First-principles data

| Crystal | Symmetry | Case | Method | Result |
|---|---|---|---|---|
| FePdSe4 | P21/c | - | DFT-r2SCAN | density of electronic states g(E) within roughly 0.4 eV on either side of the Fermi level 0.620 states/eV per atom |
| CuPd9Sn2 | P4/mmm | uniaxial strain ε = +1% along [110] | DFT-PBEsol | density of electronic states g(E) within roughly 0.4 eV on either side of the Fermi level 0.797 states/eV per atom; elastic strain energy 0.509 meV atom⁻¹; uniaxial stress (tension positive) 1.157 GPa |
| As4GaIn5P2 | P4mm | - | DFT-r2SCAN | density of electronic states g(E) within roughly 0.4 eV on either side of the Fermi level 0.456 states/eV per atom |
| Al5InN5Sb | Cm | - | DFT-PBEsol | density of electronic states g(E) within roughly 0.4 eV on either side of the Fermi level 0.129 states/eV per atom |